First-principles data

Mo<sub>2</sub>HfO<sub>8</sub> (#12)
functional: r2SCAN+rVV10
phononic thermal conductivity κ<sub>ph</sub> parallel to the crystallographic a axis at 300 K from the BTE at the r2SCAN level: 2.14 W/m·K
component of the lattice thermal conductivity tensor along b at 300 K (DFT-r2SCAN, BTE): 3.07 W/m·K
c-axis lattice thermal conductivity at 300 K from the Boltzmann transport equation with r2SCAN: 1.54 W/m·K
Λ<sub>50</sub> at 300 K (phonon BTE, r2SCAN): 10.6 nm
isotopically pure average lattice thermal conductivity at 300 K (r2SCAN, BTE): 2.26 W/m·K
four-phonon scattering rate of heat-carrying phonons normalized to their total rate at 300 K (Boltzmann equation, r2SCAN functional): 24.1 %

rhombohedral GaLaO<sub>3</sub>, carriers: electrons
functional: HSE06 hybrid DFT
smallest vertical energy difference, up to 5 eV, between the electron band and the next band near the conduction band edge in HSE06: 0.57 eV

Mn6FeRh (P4/mmm)
functional: r2SCAN meta-GGA
E<sub>form</sub>: -0.14 eV per atom

SnGe3 (P-4m2), (102) surface
functional: r2SCAN meta-GGA
surface energy σ: 0.94 J/m²